With LDA on r2SCAN+rVV10 geometries, we obtain for a vacuum-separated HfO2 (110) slab containing 8 cation planes and constructed from the non-centrosymmetric orthorhombic structure (space group Pca2_1) (polar along c, each face carrying 2 H2O per 36 Å² surface cell) (remark: the same calculation in r2SCAN+rVV10 missed its lab check) a specific surface energy (mean of both faces, relative to the crystal and free H2O at 0 K) of -0.02 J/m² and a total-energy change on adsorption per H2O added to the pristine slab (negative if stabilizing) of -2.158 eV.
Calculations on gaseous Fe(PF3)⁻ (quartet, anion of: (trifluorophosphine)iron) with r2SCAN-D4//ωB97X-D3(BJ) yield a sextet energy relative to the quartet (without ZPE) of 0.33 eV.
Calculations on the gas-phase dissociation VO(OiPr) → VO + OiPr with ωB97M-V//ωB97X-D3(BJ) (remark: not checked against measurements) yield a dissociation energy at 0 K of 4.09 eV.
With r2SCAN+rVV10, we obtain for wurtzite Al0.83Sc0.17N with La on 8.33% of the cation sites (stress-free, one quasi-random Al36Sc8La4N48 cell, lowest unconstrained path found for polarization reversal in 48 formula units) a transition-state cell volume normalised by the number of cation sites of 23.88 Å^3, a saddle-point c/a ratio of 1.593 and a theoretical band gap E_g (at the transition state) of 2.74 eV.
With r2SCAN+rVV10 on rescaled rev-vdW-DF2 geometries, we obtain for Mo in place of one Ti atom 4.2 Å below the TiN(100) surface (remark: the same calculation in rev-vdW-DF2 missed its lab check on pure metals) an E_f(Mo_Ti) with respect to solid Mo and Ti of 3.39 eV.
Calculations on gaseous CF3CH2OH (name: 2,2,2-trifluoroethanol) with r2SCAN-D4//ωB97X-D3(BJ) yield an adiabatic ionization energy of 10.59 eV.
Calculations on one triplet O2 molecule in amorphous phase of SiO2 (at the minimum-energy site of one simulation cell, centre 3.11 Å from the closest atom of the guest-free glass, closest contact O···O = 3.08 Å) with rev-vdW-DF2 on r2SCAN+rVV10 geometries (remark: not checked against measurements; a learned potential made the glass; the search can miss sites where the gas takes an electron or reacts) yield an E_sol (vs. free gas, < 0 if bound) of -0.25 eV.
With HSE, we obtain for extra H atom at an interstitial site near the amorphous HfO2/amorphous InGa3Zn2O8 interface (depth of 3.3 Å in amorphous InGa3Zn2O8 from interface 2, 1 O neighbor(s) in charge state +1, 1 O neighbor(s) in charge state -1) (remark: one site in one model; shallow levels aren't counted; includes a wider rearrangement of the stack; its depth differs with its charge) an equilibrium charge state over the entire bandgap of amorphous InGa3Zn2O8 of 1 e.
Calculations on WHCl2⁻ formation by gas-phase elimination of atomic Cl from WHCl3⁻ with ωB97M-V//ωB97X-D3(BJ) (remark: not checked against measurements) yield a 0 K dissociation energy of 4.43 eV.
Calculations on an adlayer of CHC on Ni-terminated δ-Ni2Si(100) (axes b < a < c) (1.05 nm² cell) with r2SCAN+rVV10//rev-vdW-DF2 (remark: not checked against measurements; the surface itself rearranges) yield an E_form per adsorbate (mean, 8.6 nm⁻², reference states CH4(g), H2(g)) of 3.89 eV.
With r2SCAN with spin–orbit coupling + Boltzmann transport with a constant mean free path, we obtain for ZrHg3 in Pm-3m (relaxed using the r2SCAN functional) (remark: the same calculation in r2SCAN missed its lab check; the lattice has imaginary phonons at 295 K in one or more functionals; the mean Hall coefficient's sign depends on the scattering that is assumed) an initial slope dρ_H/dB of the ordinary Hall resistivity at 295 K (negative if electron-like) of 0.475 ×10⁻¹⁰ m³/C.
Calculations on gaseous GaEt3(NHMe2) with PBE0-D3(BJ) yield a Ga-L bond length (L bound through C) of 1.994 Å, a Ga-L bond length (L bound through N) of 2.174 Å, a central Ga atomic charge from intrinsic atomic orbitals of 0.75 e and a QTAIM atomic charge q(Ga) at the central atom of 1.34 e.
With transition-state theory on PBE0-D3(BJ), we obtain for the gas-phase reaction W(OMe)6 + H2O → W(OH)(OMe)5 + MeOH (remark: not checked against measurements; the barrier from the reactants' complex may be much higher) a log10(k′/s⁻¹), with k′ the pseudo-first-order rate constant at 100 Pa co-reactant and 200 °C of -5.9, a log10(k′/s⁻¹), with k′ the pseudo-first-order rate constant at 100 Pa co-reactant and 300 °C of -4.7 and a log10(k′/s⁻¹), with k′ the pseudo-first-order rate constant at 100 Pa co-reactant and 400 °C of -3.7.
Calculations on the sublimation 1/2 Al2(C6H11O)2Cl4(s) → AlC6Cl2H11O(g) (C6H11O has SMILES [O-]C1CCCCC1) (molecular crystal, space group P-1, 1 formula unit per primitive cell) with rev-vdW-DF2 (remark: this method missed its lab check on differences between like compounds) yield a ΔZPE of sublimation of -4.8 kJ mol⁻¹.
Calculations on an In atom (with a share of the trapped electrons; neighbours O at 2.06 and 2.14 Å; nearest metal Zn at 2.56 Å; 2.48 Å from the defect) at an O vacancy holding one H (charge -1; as H on metal; the missing O was bonded to 2 In and 1 Ga; nearest metals Ga at 2.0 Å, In at 2.6 Å, In at 2.9 Å, Ga at 2.9 Å and Zn at 3.3 Å) in amorphous InGaZnO4 of low density (5.53 g/cm³) with HSE06 on r2SCAN geometries (remark: such values missed their lab check, which had only other elements; a learned potential made the glass; metals trap two of the electrons, and in HSE06 such forms are almost never as stable as charge +1) yield a ¹¹⁵In quadrupole coupling C_Q (eQV_zz/h) of -591 MHz and an asymmetry η_Q of the quadrupole coupling tensor of 0.85.
Calculations on the elementary step MoO2Br2* + * → MoOBr2* + O* on Mo(111) with r2SCAN+rVV10//rev-vdW-DF2 (remark: the same calculation in rev-vdW-DF2 missed its lab check; it probably has a faster way to split) yield an E_TS − E_IS, with the adsorbed reactant as initial state of 0.85 eV and an apparent activation barrier, referenced to the gas-phase reactant of -6.30 eV.